Computed values

[r2SCAN+rVV10] Rb₂SrZn₂S₄ (space group C2/m): electrons per atom (filled shells, Rb 4p) = 6.0, band centre from the valence band top (filled shells, Rb 4p) = -10.48 eV, electrons per atom (filled shells, Zn 3d) = 10, band centre from the valence band top (filled shells, Zn 3d) = -6.23 eV, electrons per atom (filled shells, S 3p) = 5.3, band centre from the valence band top (filled shells, S 3p) = -1.73 eV
[DFT (r2SCAN)] Zn2InTeO6 (space group C2/c): electrons per atom (filled shells, Te 5s) = 1.2, band centre from the valence band top (filled shells, Te 5s) = -9.97 eV, electrons per atom (filled shells, Te 5p) = 1.5, band centre from the valence band top (filled shells, Te 5p) = -7.12 eV, electrons per atom (filled shells, O 2p) = 5.0, band centre from the valence band top (filled shells, O 2p) = -4.67 eV
[r2SCAN+rVV10] In₂SiSeS₂ (space group C2/m): electrons per atom (filled shells, S 3p) = 4.6, band centre from the valence band top (filled shells, S 3p) = -3.73 eV
[DFT (r2SCAN)] Ba₂Ag₅In₅ (space group Pmmm): electrons per atom (filled shells, In 5p) = 2.5, band centre from the Fermi level (filled shells, In 5p) = -2.76 eV
[r2SCAN+U] CrTa₃(PO₄)₆ (space group R3): electrons per atom (filled shells, Cr 3d) = 4.0, band centre from the valence band top (filled shells, Cr 3d) = -1.96 eV, electrons per atom (filled shells, Ta 5d) = 2.3, band centre from the valence band top (filled shells, Ta 5d) = -5.55 eV, electrons per atom (filled shells, P 3p) = 1.0, band centre from the valence band top (filled shells, P 3p) = -6.02 eV
[DFT (r2SCAN)] anatase HfO₂: electrons per atom (filled shells, Hf 5d) = 1.7, band centre from the valence band top (filled shells, Hf 5d) = -2.82 eV, electrons per atom (filled shells, O 2p) = 4.9, band centre from the valence band top (filled shells, O 2p) = -1.85 eV
[DFT (r2SCAN)] Ag₆AlSn (space group P4/mmm): electrons per atom (filled shells, Ag 4d) = 9.8, band centre from the Fermi level (filled shells, Ag 4d) = -5.15 eV, electrons per atom (filled shells, Al 3p) = 2.6, band centre from the Fermi level (filled shells, Al 3p) = -3.49 eV, electrons per atom (filled shells, Sn 5s) = 1.7, band centre from the Fermi level (filled shells, Sn 5s) = -7.45 eV
[r2SCAN+rVV10] La₃SnTe₂ (space group C2/c): electrons per atom (filled shells, La 5d) = 2.1, band centre from the Fermi level (filled shells, La 5d) = -2.66 eV, electrons per atom (filled shells, La 4f) = 0.2, band centre from the Fermi level (filled shells, La 4f) = -1.94 eV, electrons per atom (filled shells, Sn 5s) = 1.4, band centre from the Fermi level (filled shells, Sn 5s) = -6.94 eV
[r2SCAN+rVV10] La₆Sn₂AsSe₃ (space group C2/m): electrons per atom (filled shells, Sn 5p) = 3.0, band centre from the Fermi level (filled shells, Sn 5p) = -1.17 eV, electrons per atom (filled shells, As 4s) = 1.5, band centre from the Fermi level (filled shells, As 4s) = -10.38 eV, electrons per atom (filled shells, As 4p) = 3.8, band centre from the Fermi level (filled shells, As 4p) = -2.40 eV
[r2SCAN+rVV10] Ba₂AgN (space group Cmcm): electrons per atom (filled shells, Ba 5p) = 5.9, band centre from the Fermi level (filled shells, Ba 5p) = -13.21 eV, electrons per atom (filled shells, Ag 4d) = 9.9, band centre from the Fermi level (filled shells, Ag 4d) = -4.68 eV, electrons per atom (filled shells, N 2p) = 4.7, band centre from the Fermi level (filled shells, N 2p) = -1.31 eV
[r2SCAN+rVV10] C₂₂H₁₄Br₂N₂ (space group Pnc2): electrons per atom (filled shells, Br 4p) = 5.0, band centre from the valence band top (filled shells, Br 4p) = -2.36 eV
[r2SCAN+rVV10] Sr2Si2Se5 (space group P21/c): electrons per atom (filled shells, Si 3p) = 2.4, electrons per atom (filled shells, Se 4p) = 4.8, band centre from the valence band top (filled shells, Se 4p) = -2.11 eV
[DFT (r2SCAN)] AgIn₂Ga₂ (space group P4/mbm): electrons per atom (filled shells, Ag 4d) = 9.7, band centre from the Fermi level (filled shells, Ag 4d) = -5.14 eV, electrons per atom (filled shells, In 5s) = 1.3, band centre from the Fermi level (filled shells, In 5s) = -4.50 eV, electrons per atom (filled shells, In 5p) = 1.7, band centre from the Fermi level (filled shells, In 5p) = -4.00 eV
[DFT (r2SCAN)] Y₂MgIr₄Ge₃ (space group P4̄m2): electrons per atom (filled shells, Ge 4p) = 3.0, band centre from the Fermi level (filled shells, Ge 4p) = -4.23 eV
[DFT (r2SCAN)] Sc4AgZn3 (space group P4/mmm): electrons per atom (filled shells, Sc 3d) = 2.1, band centre from the Fermi level (filled shells, Sc 3d) = -1.60 eV, electrons per atom (filled shells, Ag 4d) = 9.7, band centre from the Fermi level (filled shells, Ag 4d) = -5.36 eV, electrons per atom (filled shells, Zn 3d) = 9.9, band centre from the Fermi level (filled shells, Zn 3d) = -7.25 eV
[DFT (r2SCAN)] PdSbO₄ (space group Pnc2): electrons per atom (filled shells, Pd 4d) = 8.1, band centre from the Fermi level (filled shells, Pd 4d) = -3.59 eV, electrons per atom (filled shells, Sb 5s) = 0.7, band centre from the Fermi level (filled shells, Sb 5s) = -9.72 eV, electrons per atom (filled shells, Sb 5p) = 1.1, band centre from the Fermi level (filled shells, Sb 5p) = -6.50 eV
[DFT (r2SCAN)] LaNi₃Cu₉ (space group C2/m): electrons per atom (filled shells, Cu 3d) = 9.8, band centre from the Fermi level (filled shells, Cu 3d) = -3.07 eV
[DFT (r2SCAN)] LaEuGe2O7 (space group C2): electrons per atom (filled shells, O 2p) = 4.9, band centre from the valence band top (filled shells, O 2p) = -2.17 eV
[DFT (r2SCAN)] Nb₃As (space group P4₂/n): electrons per atom (filled shells, Nb 4d) = 4.3, band centre from the Fermi level (filled shells, Nb 4d) = -2.22 eV, electrons per atom (filled shells, As 4s) = 1.4, band centre from the Fermi level (filled shells, As 4s) = -12.56 eV, electrons per atom (filled shells, As 4p) = 3.5, band centre from the Fermi level (filled shells, As 4p) = -4.87 eV
[DFT (r2SCAN)] LiSr3BiO6 (space group C2/c): electrons per atom (filled shells, Bi 6s) = 0.9, band centre from the valence band top (filled shells, Bi 6s) = -8.04 eV, electrons per atom (filled shells, Bi 6p) = 1.1, band centre from the valence band top (filled shells, Bi 6p) = -3.37 eV, electrons per atom (filled shells, O 2p) = 5.2, band centre from the valence band top (filled shells, O 2p) = -1.30 eV
[DFT (r2SCAN)] TiPd₄Au (space group Cmme): electrons per atom (filled shells, Ti 3d) = 2.6, band centre from the Fermi level (filled shells, Ti 3d) = -2.44 eV, electrons per atom (filled shells, Pd 4d) = 9.3, band centre from the Fermi level (filled shells, Pd 4d) = -2.80 eV, electrons per atom (filled shells, Au 5d) = 9.6, band centre from the Fermi level (filled shells, Au 5d) = -4.83 eV
[DFT (r2SCAN)] RhPdGe (space group F4̄3m): electrons per atom (filled shells, Rh 4d) = 8.4, band centre from the Fermi level (filled shells, Rh 4d) = -2.26 eV, electrons per atom (filled shells, Pd 4d) = 9.3, band centre from the Fermi level (filled shells, Pd 4d) = -3.34 eV, electrons per atom (filled shells, Ge 4s) = 1.4, band centre from the Fermi level (filled shells, Ge 4s) = -9.48 eV
[DFT (r2SCAN)] CrRu₄Al₃ (space group P4/mmm): electrons per atom (filled shells, Cr 3d) = 4.9, band centre from the Fermi level (filled shells, Cr 3d) = -2.40 eV, electrons per atom (filled shells, Ru 4d) = 7.5, band centre from the Fermi level (filled shells, Ru 4d) = -2.39 eV, electrons per atom (filled shells, Al 3p) = 2.0, band centre from the Fermi level (filled shells, Al 3p) = -3.72 eV
[DFT (r2SCAN)] KDP (KH₂PO₄) (space group I4̄2d): electrons per atom (filled shells, K 3p) = 6.0, band centre from the valence band top (filled shells, K 3p) = -10.52 eV, electrons per atom (filled shells, H 1s) = 0.4, band centre from the valence band top (filled shells, H 1s) = -7.02 eV, electrons per atom (filled shells, P 3p) = 1.1, band centre from the valence band top (filled shells, P 3p) = -4.68 eV
[DFT (r2SCAN)] Ca3Ni6PdB2 (space group R-3m): electrons per atom (filled shells, Ni 3d) = 8.9, band centre from the Fermi level (filled shells, Ni 3d) = -2.03 eV, electrons per atom (filled shells, Pd 4d) = 9.5, band centre from the Fermi level (filled shells, Pd 4d) = -3.26 eV, electrons per atom (filled shells, B 2p) = 2.8, band centre from the Fermi level (filled shells, B 2p) = -4.32 eV
[r2SCAN+rVV10] C₁₅H₁₀BrFO₃S (space group P1̄): electrons per atom (filled shells, S 3p) = 1.6, band centre from the valence band top (filled shells, S 3p) = -7.35 eV, electrons per atom (filled shells, Br 4p) = 5.0, band centre from the valence band top (filled shells, Br 4p) = -2.27 eV, electrons per atom (filled shells, F 2p) = 5.2, band centre from the valence band top (filled shells, F 2p) = -6.02 eV
[DFT (r2SCAN)] TiTaB₄ (space group P6/mmm): electrons per atom (filled shells, Ti 3d) = 2.9, band centre from the Fermi level (filled shells, Ti 3d) = -3.68 eV, electrons per atom (filled shells, Ta 5d) = 3.9, band centre from the Fermi level (filled shells, Ta 5d) = -4.96 eV, electrons per atom (filled shells, B 2p) = 2.5, band centre from the Fermi level (filled shells, B 2p) = -6.22 eV
[DFT (r2SCAN)] SrCa3Ag4 (space group Pmm2): electrons per atom (filled shells, Ag 4d) = 9.9, band centre from the Fermi level (filled shells, Ag 4d) = -5.11 eV
[r2SCAN+rVV10] Cd₃PI₂Br (space group Pm): electrons per atom (filled shells, Cd 4d) = 10, band centre from the valence band top (filled shells, Cd 4d) = -8.09 eV, electrons per atom (filled shells, P 3p) = 4.6, band centre from the valence band top (filled shells, P 3p) = -1.48 eV, electrons per atom (filled shells, I 5p) = 5.6, band centre from the valence band top (filled shells, I 5p) = -2.14 eV
[DFT (r2SCAN)] Tl₂CuMnS₄ (space group Fddd): electrons per atom (filled shells, Tl 6s) = 1.9, band centre from the valence band top (filled shells, Tl 6s) = -4.65 eV, electrons per atom (filled shells, Tl 6p) = 0.9, electrons per atom (filled shells, Cu 3d) = 9.6, band centre from the valence band top (filled shells, Cu 3d) = -2.57 eV, electrons per atom (filled shells, Mn 3d) = 5.5
[DFT (r2SCAN)] Ca₂Ag₃InGe₄ (space group P4̄m2): electrons per atom (filled shells, Ag 4d) = 9.8, band centre from the Fermi level (filled shells, Ag 4d) = -5.44 eV, electrons per atom (filled shells, In 5s) = 1.1, band centre from the Fermi level (filled shells, In 5s) = -6.61 eV, electrons per atom (filled shells, In 5p) = 2.2, band centre from the Fermi level (filled shells, In 5p) = -4.41 eV
[DFT (r2SCAN)] Y₂Sc₂Ge₂C (space group I4/mmm): electrons per atom (filled shells, Y 4d) = 1.9, electrons per atom (filled shells, Sc 3d) = 1.8, electrons per atom (filled shells, Ge 4s) = 1.4, band centre from the Fermi level (filled shells, Ge 4s) = -8.47 eV, electrons per atom (filled shells, Ge 4p) = 3.4, band centre from the Fermi level (filled shells, Ge 4p) = -2.19 eV